Simulation summary

Calculations on K2AcYSe4 (space group P2/m) with HSE06 yield a theoretical Eg^dir of 3.037 eV. With r²SCAN, we obtain for Ga₂In₃P₃Sb₂ (space group R3m, #160) (uniaxial [1-100] strain of +3%) an average transverse strain of -0.793 %. With r²SCAN, we obtain for NaInSiF6 (space group P312) a mass density of 3.200 g/cm3, an average nearest-neighbour interatomic distance of 1.883 Å, an a-axis lattice constant of 5.485 Å and a lattice constant c of 5.573 Å. Calculations on h-MgO (space group P63/mmc) (+1.5% biaxial strain in the (11-20) plane) with GGA-PBEsol yield an E_strained − E_unstrained of 2.852 meV/atom and a mean biaxial stress (tension positive) of 2.780 GPa. Calculations on Si₅C (space group P3m1, #156) with GFN1-xTB (tight binding) yield a density of states N(E) averaged over approximately EF ± 0.2 eV of 0.039 states/eV per atom. With HSE06, we obtain for Ge₂SnS₂Se (space group P3m1, #156) (remark: doubtful: it relaxed to a cell whose proportions differ from the given one's by over 8%) a cell volume per atom of 23.5 Å3/atom. With PET-OMAD-S (machine-learned potential), we obtain for B2AsP (space group P-4m2) a C44 of 139.2 GPa, a Poisson's ratio (Voigt–Reuss–Hill average) of 0.179, an estimated Vickers hardness (empirical correlation) of 17.87 GPa, an isotropic aggregate VP of 8.472 km s⁻¹, an aggregate shear-wave velocity VS of 5.299 km s⁻¹ and a Debye temperature derived from elastic moduli of 747.6 K. With SevenNet-0 (machine-learned potential), we obtain for MoVGe₄ (space group Cmmm, #65) a Hill-averaged shear modulus GH of 45.76 GPa, a Young's modulus E in the Hill approximation of 124.4 GPa, a Poisson's ratio (Voigt–Reuss–Hill average) of 0.359, an isotropic aggregate VP of 5.114 km s⁻¹, an aggregate shear-wave velocity VS of 2.399 km s⁻¹ and a Debye temperature derived from elastic moduli of 324.4 K. With HSE06, we obtain for Y₂S₃ (space group C2/m, #12) (remark: without LO-TO splitting) an ω_max(Γ) of 309 1/cm. With HSE06, we obtain for SnCo₂Sc (space group Fm-3m, #225) (pressure: 10 GPa) (remark: doubtful; without LO-TO splitting) an ω_max(Γ) of 291 1/cm. Calculations on YIn5Bi2O14 (space group C2/m) with GGA-PBEsol yield a B0 of 154 GPa. With PET-OMat-S (machine-learned potential), we obtain for PbAlO₃ (space group P-31m, #162) (ε = +1% along [11-20], all other strain components zero) an E_strained − E_unstrained of 0.850 meV/atom and a uniaxial normal stress (compression negative) of 1.751 GPa.